| compound | space group | case | method | remark | isotropic hyperfine parameter a(⁶⁹Ga) [MHz] | dipolar hyperfine coupling T(⁶⁹Ga) (A∥ = A_iso + 2T) [MHz] |
|---|---|---|---|---|---|---|
| wurtzite GaN | P63mc | Pt-for-Ga substitution, charge +1, spin 1, about Cs symmetry, nucleus: Ga with 4 N at 1.93 to 1.96 Å, 3.18 Å from the atom with the most spin, mean of 2 alike | DD-PBE0 on HSE06 geometries | the ground state is unsure; the isotropic part lacks core polarization | -3.04 | -1.16 |